Calculated properties

With rev-vdW-DF2//r2SCAN+rVV10, we obtain for the reaction O-Hf(C5H5)(NMe2)2* → O-Hf(C5H5)(NMeCH2)* + HNMe2 (hydrogen transfer between ligands; following O-H* + HfCp(NMe2)3 → O-Hf(C5H5)(NMe2)2* + HNMe2; the grafted Hf is bonded to one O of the surface) on hydroxylated α-cristobalite SiO2(101) with 4.9 single silanols per nm² (1.63 nm² slab cell) (remark: not checked against measurements) an activation energy barrier (Ea) of 1.48 eV and a reverse activation barrier measured from the adsorbed final state of 0.75 eV.

With HSE06-D3(BJ)//r2SCAN+rVV10 with a CCSD(T) cluster correction, we obtain for the etch step (*Si)3Si(NH2) + H2O(g) → (*Si)2Si(NH2)(OH) + *SiH (H2O breaking the Si-Si back bond) on Si(111) with a monolayer of H (one on each outermost Si atom) (periodic slab with a lateral area of 1.15 nm²) (remark: r2SCAN+rVV10 missed its lab check on barriers) an activation barrier relative to the adsorbed reactants of 2.16 eV, a barrier height relative to the separated reactants of 1.91 eV and a reverse barrier height of 1.87 eV.